Calculated properties

ErLaO3 (space group P3m1, #156); r2SCAN (remark: doubtful: it includes the strain energy of another functional's geometry); formation energy per atom -3.55 eV atom⁻¹
L12 PtNi3 (space group Pm-3m); PW91; electronic density of states near the Fermi level (within about 0.2 eV) 1.560 states/eV per atom; degree of spin polarisation around EF -74.24 %; largest local spin magnetic moment μ_spin 0.702 Bohr magnetons
NbTi4Zr3N8 (space group Pm, #6); vdW-DF-C09; electronic density of states near the Fermi level (within about 0.4 eV) 0.392 states/eV per atom
NiPtGe2 (space group Pmn21, #31); PBE; formation energy per atom -0.38 eV atom⁻¹
ordered In0.5Al0.5Sb (space group P-4m2, #115), In_Al^× defect, 32-atom supercell, elemental reference states; PBE+D3(BJ) (remark: doubtful: it includes the strain energy of another functional's geometry); ΔEf 0.20 eV
ordered W0.5Mo0.5Te2 (space group Pmn21, #31); PBE+D3(BJ); average volume per atom 24.5 A^3/atom
ordered Co2Si0.5Ge0.5 (space group Pmc21, #26), Fe_Co defect (next to 8 Co, 3 Ge and 2 Si), 12.5% Fe substitution; PBEsol; electronic density of states near the Fermi level (within about 0.4 eV) 1.041 states/eV per atom; degree of spin polarisation around EF -16.52 %; total magnetic moment per cell 3.739 Bohr magnetons; largest local spin magnetic moment μ_spin 1.312 Bohr magnetons
ordered CdSe0.75S0.25 (space group P-43m, #215), V_Cd^× defect, 32-atom supercell, elemental reference states; PBE; ΔEf 3.48 eV
SnGe (space group F-43m); PBEsol; cell length a 6.109 Å; ρ 5.574 g/cc; avg. NN distance rNN 2.645 Å; d_min (non-H atoms only) 2.645 Å
Li8SiGeO8 (space group Amm2, #38); MS2 (remark: doubtful: it includes the strain energy of another functional's geometry); formation energy per atom -2.17 eV atom⁻¹
α-quartz beryllium difluoride, (0001) slab, film thickness 8.8 Å; HSE06@PBE; conduction band minimum below the vacuum level 2.10 eV
O1-cobalt(IV) oxide (space group P-3m1, #164), 2D slab, 3 ML; PBE+D3(BJ); magnetic moment 0.32 Bohr magnetons per atom
TaHfSe4 (space group P2/m, #10); PBE+D3(BJ); formation energy per atom -1.04 eV atom⁻¹
CsLaS2 (space group R-3m), neutral La vacancy, under +2% of biaxial strain in the (0001) plane (on the ordered crystal's own axes), 28-atom cell, from the pure elements; PBEsol; ΔEf 9.99 eV
Hf2Au (space group I4/mmm); RPBE; electronic density of states near the Fermi level (within about 0.4 eV) 0.498 states/eV per atom
SnSi7C8 (space group Cm), N substituting for C (site 8 of 8), 12.5% N; r2SCAN; cell length a 21.11 Å; unit cell dimension b 3.144 Å; lattice constant c 5.424 Å; average bond length at the dopant site (4 nearest neighbors) 1.910 Å; relative change in volume per atom -0.862 %
GaAlIn2O6 (space group R3, #146); PBEsol (remark: doubtful); hole eff. mass (directional harmonic avg.) 1.657 mₑ
PdAu (space group R-3m), (11-20) surface, 8.4 Å film; rSCAN; electron work function 5.12 eV
Zn3Cd2S4Se (space group R3m, #160); r²SCAN+D4; calculated largest energy gap near the Fermi level 1.684 eV; calculated occupied-unoccupied gap 1.684 eV
Nb2CN (space group P-3m1, #164), C_N^× defect, (0001)-oriented, in-plane biaxial strain of +2%, supercell size 36 atoms; PBEsol; electronic density of states near the Fermi level (within about 0.4 eV) 0.427 states/eV per atom
PtZrS2Se2 (space group Pm, #6), 2D slab, 1 monolayer; r²SCAN+D3(BJ); cleavage energy Ecl 0.39 J m⁻²
CoNiIn2 (space group P4/mmm), (110) surface, 4.4 Å film; r2SCAN; calculated bandgap 0.00 eV
BiAg2O3 (space group Pc, #7), V_Bi^× defect (site 2 of 2), 24-atom supercell, elemental reference states; PBE (remark: doubtful: it includes the strain energy of another functional's geometry); ΔEf 4.60 eV
ordered Ge0.5Si0.5O2 (space group C2221, #20); PBE; calculated largest energy gap near the Fermi level 4.225 eV; calculated occupied-unoccupied gap 4.225 eV